First-principles data

| Compound | Space group | Theory | Calculated band gap [eV] |
|---|---|---|---|
| tetragonal Heusler Rh2CoSb | - | HSE06 | 0.00 |
| Ag2InAl2 | #127 | r2SCAN | 0.00 |
| Tl2Zn2PuTe4 | C2/m | HSE06 | 0.00 |
| Ti2O(PO4)2·2H2O | #2 | HSE06 | 4.51 |
| NaTa3O8 | #72 | HSE06 | 4.27 |
| Fr2Pt3O8 | #12 | HSE06 | 0.00 |
| BaPt2In | R-3m | r2SCAN | 0.00 |
| NiHfTe2 | #64 | r2SCAN+rVV10 | 0.00 |
| BaIrIn2 | #63 | r2SCAN | 0.00 |
| CrSnF4 | #15 | HSE06 | 2.86 |
| TlYGeCl6 | #149 | r2SCAN+rVV10 | 3.96 |
| Ba2OsOF6 | #9 | HSE06 | 2.44 |